First-principles data

* Nb-Pd-Pt compound NbPd6Pt2 (C2/m, #12): DFT-r2SCAN interband ε2 (3 eV) 18, interband ε2 (5 eV) 5.7